DFT results

r²SCAN predicts that orthorhombic Na5SrCl7 (#63) has a distance between the nearest sodium and chlorine atoms of 2.72 angstrom and a distance between the nearest strontium and chlorine atoms of 2.88 angstrom.